Simulation summary

crystal & space group & case & method & remark & work function [eV] \\
\hline
BaSi2 (barium silicide) & P6/mmm, hexagonal & (11-20) surface, 6.1 Å thick film & DFT-PBE & - & 3.3 \\
rocksalt LaSb & - & (001) surface, 19.6 Å thick film & rev-vdW-DF2 & - & 4.1 \\
Ta2VC3 & Immm & (001) surface, 4.6 Å film & DFT-r2SCAN & - & 4.1 \\
intermetallic TaW2Mo3 & Cmm2, orthorhombic & (010) surface, 4.5 Å thick film & vdW-DF-cx & - & 4.3 \\
intermetallic ZrNb3 & Cmmm, orthorhombic & (010) surface, 4.8 Å thick film & DFT-PBEsol & - & 4.5 \\
Bi2InSbTe6 & - & neutral Te monovacancy (next to 4 Bi, 1 In and 1 Sb) in a sheet, simulation box of 20 atoms & DFT-r2SCAN & doubtful & 4.6 \\
TaSn3Se8 & C2/m & sheet, 2 layers & r²SCAN+rVV10 & - & 5.6 \\
VMoN2 & P-3m1 & (10-10) surface, 9.6 Å film & DFT-PBE & - & 4.3 \\
Ge2SiC & P3m1, trigonal & (11-20) surface, 5.3 Å thick film & DFT-PBEsol & - & 5.0 \\
PdSeS & P21/c, monoclinic & (010) surface, 11.4 Å thick film & DFT-PBE & - & 4.7 \\
L10 NiZn & P4/mmm & (110) surface, 3.8 Å film & DFT (LDA) & - & 4.2 \\
Sb4S3SeTe2 & - & neutral antisite Te on the Sb sublattice (site 1 of 4) in a sheet, simulation box of 20 atoms & DFT-PBE & doubtful & 4.4 \\